{"compound": "HoCo2Si2", "space_group": "I4/mmm", "method": "r2SCAN", "ratio of absorption cross-section to particle volume for a small sphere suspended in water at wavelengths of 400 to 700 nm [μm²/μm³]": 18, "ratio of absorption cross-section to particle volume for a small sphere suspended in water at wavelengths of 700 to 1350 nm [μm²/μm³]": 6.9}
{"compound": "MnAt2O6", "space_group": "No. 4", "method": "HSE06", "theoretical smallest direct band-gap energy Eg,dir [eV]": 2.72, "theoretical energy gap including spin-orbit interaction [eV]": 1.67}
{"compound": "Rb3CaAs2O6", "space_group": "No. 164", "method": "r2SCAN", "μ_O [Bohr magnetons]": 0.09}
{"compound": "Mg4Co", "space_group": "No. 72", "method": "r2SCAN", "fractional change in magnetic moment per fractional change in volume": 0.49, "bulk modulus of elasticity [GPa]": 45.6}
{"compound": "L12 FePt3", "method": "r2SCAN", "unscreened Drude plasma frequency ħω_p [eV]": 4.28, "Q_LSP (−ε′/ε″) at 633 nm": 0.46, "αs (opaque sample) [%]": 29, "daylight transmittance of a 10 nm film [%]": 11, "absorptive part ε2 of the interband dielectric function averaged from 800 to 2500 nm": 67}
{"compound": "Sr2Pd3CuGa4", "space_group": "No. 115", "method": "r2SCAN", "hyperbolic window width [eV]": 0.00, "absorptive part ε2 of the interband dielectric function averaged from 800 to 2500 nm": 41}
{"compound": "CuHg2AlSe4", "space_group": "I-4", "method": "r2SCAN+rVV10", "electric field gradient Vzz at Cu [×10²¹ V/m²]": -0.56, "EFG asymmetry parameter η at the Cu site": 0.00, "Cu quadrupolar coupling constant CQ (absolute value) [MHz]": 2.96, "max. NQR freq. (Cu) [MHz]": 1.48, "electric field gradient Vzz at Al [×10²¹ V/m²]": -0.26, "EFG asymmetry parameter η at the Al site": 0.00}
{"compound": "PuBr2Cl6", "space_group": "No. 15", "method": "r2SCAN+rVV10", "nearest-neighbour Br–Cl distance [angstrom]": 2.38, "nearest-neighbour Pu–Cl distance [angstrom]": 2.47}
{"compound": "Tl2Bi2SnO6", "space_group": "P-3", "method": "HSE06", "theoretical energy band gap [eV]": 2.27}
{"compound": "LiGdW2O8", "space_group": "P2/c", "method": "r2SCAN", "nearest-neighbour W–O distance [angstrom]": 1.77, "nearest-neighbour Li–O distance [angstrom]": 2.06, "nearest-neighbour Gd–O distance [angstrom]": 2.25}
{"compound": "MoPt6Cu", "space_group": "No. 123", "method": "r2SCAN", "ratio of absorption cross-section to particle volume for a small sphere suspended in water at wavelengths of 400 to 700 nm [μm²/μm³]": 7.7, "ratio of absorption cross-section to particle volume for a small sphere suspended in water at wavelengths of 700 to 1350 nm [μm²/μm³]": 2.1}
{"compound": "CsAgPtF6", "space_group": "No. 149", "method": "r2SCAN", "DOS effective mass md* of the conduction band [m_0]": 9.8, "CB effective density of states at 300 K [cm^-3]": 7.7e+20, "energy difference between the first and second conduction bands [eV]": 0.04, "m*_DOS,h [m_0]": 44, "effective valence band density of states (300 K) [cm^-3]": 7.4e+21, "E(VB) − E(VB−1) [eV]": 0.00}
{"compound": "C26H20O4", "space_group": "No. 2", "method": "r2SCAN+rVV10", "hole mass 12° off the (010) normal [m_0]": 4.7, "valence-band hole effective mass at an angle of 19° to the reciprocal axis c* [m_0]": 8.2, "hole effective mass mh* at 18° from [100] [m_0]": 30}
{"compound": "Ca2YCu", "space_group": "No. 99", "method": "r2SCAN", "nearest-neighbour Y–Cu distance [angstrom]": 2.92, "nearest-neighbour Ca–Cu distance [angstrom]": 3.18, "closest Ca–Ca contact distance [angstrom]": 3.59}
{"compound": "NiMn(PO4)2", "space_group": "No. 146", "method": "r2SCAN+U", "bulk modulus K [GPa]": 133}
{"compound": "TlAlTe2", "space_group": "No. 12", "method": "r2SCAN", "Eg (r2SCAN, no SOC) [eV]": 1.06}